DFT results

interstitial H near the interfaces of the Si(001)/SiO₂/ZrO₂ stack, 1.4 Å into the amorphous ZrO2 from interface 3, the second interface of SiO2 with ZrO2, bonded to 1 O at charge +1, bonded to 2 Zr at charge -1; TASK (remark: one site in one model; one charge is only metastable; the H stays a proton, with its electrons on the stack's own atoms; the same calculation in HSE06 missed its lab check); trap energy E_T − E_V for the +1/0 transition, referenced to the Si valence band 1.09 eV
O-vacancy defect near the interface between HfSiO₄ and Si(001), 1.2 Å into the amorphous HfSiO4 from interface 2, the lower (001) face of Si against HfSiO4, at a site bonded to 1 Hf + 1 Si; HISS (remark: one site in one model; a metastable level in HSE06; not converged with the cell's size; a lower structure may be missing; the same calculation in HSE06 missed its lab check); trap energy E_T − E_V for the +2/+1 transition, referenced to the Si valence band 0.08 eV
a Si vacancy near the interface of Al2O3 on Si(001), 8.6 Å into the Si from interface 2, the lower (001) face of Si against Al2O3, at a site bonded to 4 Si; hybrid DFT (HSE06) (remark: one site in one model; a nearby site is lower; a lower state of another sort isn't counted; not converged with the cell's size; this method missed its lab check); trap energy E_T − E_V for the -1/-2 transition, referenced to the Si valence band 0.90 eV; trap depth below the Si conduction band, -1/-2 transition 0.22 eV; ε(-1/-2) − E_VBM, a-Al₂O₃ 4.30 eV; E_CBM(a-Al₂O₃) − ε(-1/-2) 1.13 eV
Si vacancy near the Si₄O₅N₂/Si(001) interface, 3.4 Å into the Si from interface 1, at a site bonded to 4 Si; hybrid DFT (HSE06) (remark: one site in one model; a nearby site is lower; a lower state of another sort isn't counted; a broken-symmetry spin state; this method missed its lab check); trap energy E_T − E_V for the +1/0 transition, referenced to the Si valence band 0.08 eV; trap depth below the Si conduction band, +1/0 transition 1.04 eV; ε(+1/0) − E_VBM, a-Si₄O₅N₂ 2.59 eV; E_CBM(a-Si₄O₅N₂) − ε(+1/0) 3.42 eV; trap energy E_T − E_V for the 0/-1 transition, referenced to the Si valence band 0.73 eV; trap depth below the Si conduction band, 0/-1 transition 0.40 eV
V_Si near the interface of Hf₀.₅Zr₀.₅O₂-capped SiO₂ on Si(001), 7.2 Å into the Si from interface 1, the upper (001) face of Si against SiO2, at a site bonded to 4 Si; hybrid DFT (HSE06) (remark: one site in one model; a nearby site is lower; a lower state of another sort isn't counted; this method missed its lab check); trap energy E_T − E_V for the +1/0 transition, referenced to the Si valence band 0.24 eV; trap depth below the Si conduction band, +1/0 transition 0.88 eV; ε(+1/0) − E_VBM, a-SiO₂ 4.22 eV; E_CBM(a-SiO₂) − ε(+1/0) 3.25 eV; ε(+1/0) − E_VBM, a-Hf₀.₅Zr₀.₅O₂ 3.36 eV; E_CBM(a-Hf₀.₅Zr₀.₅O₂) − ε(+1/0) 1.95 eV
a Si vacancy near the interface of SiO2 on Si(111), 1.9 Å into the Si from interface 1, at a site bonded to 4 Si; HISS (remark: one site in one model; a metastable level in HSE06; a nearby site is lower; a lower state of another sort isn't counted; the carrier is trapped on other atoms nearby; the same calculation in HSE06 missed its lab check); trap energy E_T − E_V for the -1/-2 transition, referenced to the Si valence band 1.35 eV
N on Si's site with added H near the interface of HfO2 on Si(001), 8.2 Å into the Si from interface 2, the lower (001) face of Si against HfO2; HISS (remark: one site in one model; one charge is only metastable; the same calculation in HSE06 missed its lab check); trap energy E_T − E_V for the +2/+1 transition, referenced to the Si valence band -0.26 eV
Si vacancy near the Si₃N₄/Si(111) interface, 0.7 Å into the Si from interface 1, at a site bonded to 1 N + 3 Si; TASK (remark: one site in one model; a nearby site is lower; a lower state of another sort isn't counted; the same calculation in HSE06 missed its lab check); trap energy E_T − E_V for the 0/-1 transition, referenced to the Si valence band 0.59 eV
an N vacancy near the interface of Si2N2O on Si(001), 1.4 Å into the amorphous Si2N2O from interface 1, at a site bonded to 3 Si; TASK (remark: one site in one model; one charge is only metastable; includes a wider rearrangement of the stack; the same calculation in HSE06 missed its lab check); trap energy E_T − E_V for the +1/-1 transition, referenced to the Si valence band 1.08 eV